tetragonal HoNbRu4Ge2 (space group I41/amd) by PBE -> shear modulus 83 GPa, tensile modulus 218 GPa